{"formula": "Hf4S4Te3Se", "case": "nanosheet", "xc": "PBE", "enthalpy of mixing from the two-dimensional end members HfSSe and HfSTe of the same structure type [meV atom⁻¹]": 0.074}
{"formula": "Hf2S2TeSe", "case": "sheet", "xc": "r2SCAN", "enthalpy of mixing from the two-dimensional end members HfSSe and HfSTe of the same structure type [meV atom⁻¹]": 2.113}